Calculated properties

Task: estimate the r2SCAN+rVV10 with HSE06 band edges result for the YNiSb(100)/LaCuOS(001) heterojunction.
Answer: ΔEv (YNiSb relative to LaCuOS) 1.24 eV and ΔEc (YNiSb relative to LaCuOS) -1.21 eV